ZrPd₂PtSi₄ (Pm, No. 6) was studied in r²SCAN, where its mass density equals 8.056 g cm⁻³, its average distance from each atom to its closest neighbor equals 2.467 Å, its cell parameter a equals 5.731 Å, its lattice parameter b equals 3.745 Å, its unit cell dimension c equals 5.976 Å and its β angle of the conventional unit cell equals 100.7 deg. Pt₃Au₇ (Amm2, No. 38) was studied in r²SCAN, where its mass density equals 19.38 g cm⁻³, its average distance from each atom to its closest neighbor equals 2.846 Å, its cell parameter a equals 4.109 Å, its lattice parameter b equals 4.052 Å, its unit cell dimension c equals 20.21 Å and its mean distance d_avg of the 12 nearest atoms from the Au site equals 2.882 Å.